Crystal; Symmetry; System; Theory; Remark; E_vac − E_CBM [eV]; experimental value
BSbO4; I41/amd; (110) surface, 8.9 Å film; DFT-LDA; -; 6.83; -
Sn3SeTe2(11-20); P-3m1, #164; 4.5 Å thick film; DFT (PBE); -; 3.70; -
ZnSiCS; -; (11-20) film, about 8 Å thick (on the ordered crystal's own axes), with O for the outermost S; DFT (PBE); -; 3.96; -
2H-SiC; P63mc; (11-20) surface, 6.2 Å film, hydrogen-capped; HSE06@PBE; -; 1.51; -
Ge2SbAlSe5; P3m1, #156; freestanding sheet, number of layers: 1; r2SCAN meta-GGA; doubtful; 5.01; -
InAgSe2(11-20); P3m1, #156; 8.6 Å thick film; DFT (PBEsol); -; 4.71; -
cubic BAs; F-43m; (110) surface, 20.4 Å film; DFT (PBE); -; 4.75; -
alpha-SnO; P4/nmm; sheet, 4 layers; r²SCAN+D3(BJ); -; 3.92; SnO (P4/nmm): electron affinity = 3.8 eV (printed film about 4 nm thick, UPS)